a-SiO<sub>2</sub> with an OH site density of 4.1 sites/nm², reaction O-H* + Zr(NMe2)4 → O-Zr(NMe2)3* + HNMe2 (Zr(NMe2)4 = tetrakis(dimethylamido)zirconium) at a full inhibitor layer of (dimethylamino)trimethylsilane (bound by SiMe3(NMe2) + H* → SiC3H9* + C2H7N; 2.8 per nm²), 1.45 nm² of surface per supercell; ωB97M-V//r²SCAN+rVV10 (remark: not checked against measurements; one patch of a glass that a learned potential made; the slab has a lower form); energy of the transition state with respect to the separated reactants 0.63 eV; energy barrier with respect to the adsorbed state 1.51 eV; adsorbed-product state energy with respect to the isolated reactants -0.46 eV; reaction energy including product desorption, relative to the separated reactants -0.08 eV